Computed values

[PET-OMat-S (machine-learned potential)] indium niobate (Pnc2), +1.2% (001) biaxial strain: E_strain = 2.882 meV per atom, average in-plane stress (tensile positive) = 3.016 GPa
[r2SCAN+D4] Ba3Bi2 (R-3) (remark: doubtful: it includes the strain energy of another functional's geometry): E_form = -1.18 eV/atom
[PBEsol] PdTi3 (Pm-3n): volume per atom = 15.6 Å^3/atom
[SevenNet-l3i5 (machine-learned potential)] NbZn2Mg (P4/mmm): volume per atom = 16.5 Å^3/atom
[DD-RSH-CAM] Al2Ga2P3Sb (C2), at 1.5 GPa: calculated Eg (direct) = 1.754 eV
[r2SCAN-L] Li2SrSnTe2Se2 (Fmm2): E_form = -1.10 eV/atom
[PBEsol] Ga2ScSr (Amm2): volume per atom = 24.1 Å^3/atom
[HSE06] Cl3H4NPb (R3): calculated energy band gap = 3.50 eV
[r2SCAN] In3SbSe2 (I4/mmm), +1.6% uniaxial strain along [110]: electronic DOS in a window of about ±0.2 eV centered on the Fermi energy = 0.296 states/eV per atom, E_strain = 1.422 meV per atom, uniaxial normal stress (compression negative) = 1.087 GPa
[MACE-MPA-0 (machine-learned potential)] Ag2SiTe4Zn (I-42m): E_form = -0.19 eV/atom
[PBEsol] Al2IrTa2W3 (P4mm): volume per atom = 15.7 Å^3/atom
[LDA] SbTe5 (P2/m) (remark: without LO-TO splitting): highest phonon wavenumber at q = 0 (without LO–TO splitting) = 144 cm-1